| compound | space group | case | theory | result |
|---|---|---|---|---|
| AsOFCl2 | P21/c | at 1 GPa | r²SCAN+D3(BJ) | longest distance from O to its first shell of neighbours 1.619 Å; change in volume -7.184 % |
| Sn$_4$Au$_3$Ni$_5$Zr$_4$ | P$\bar{4}$3m | - | DFT-PBEsol | energy of formation -0.44 eV/atom |